PET-OMat-S (machine-learned potential) run on SrAgAuSiTe3Se in P1 finished: E_f = -0.54 eV/atom
PBEsol run on tetragonal EuMg2Au2 in I4/mmm finished: E_f = -0.63 eV/atom
PET-OMat-S (machine-learned potential) run on tetragonal MnFe2Cd in P4/mmm finished: E_f = 0.35 eV/atom
SevenNet-l3i5 (machine-learned potential) run on tetragonal Ba4Hf3RuO12 in P4/mmm finished: E_f = -2.96 eV/atom
RPA@r²SCAN run on rhombohedral IrPtNi2Al4 in R-3m finished: E_f = -0.79 eV/atom
r2SCAN run on Rh4CuAl5 in P4/mmm finished: E_f = -0.99 eV/atom
SevenNet-l3i5 (machine-learned potential) run on triclinic La4Ta2O11 in P-1 finished: E_f = -3.32 eV/atom
LAK run on tetragonal Sc2CrAu9 in P4/mmm (remark: doubtful: it includes the strain energy of another functional's geometry) finished: E_f = -0.25 eV/atom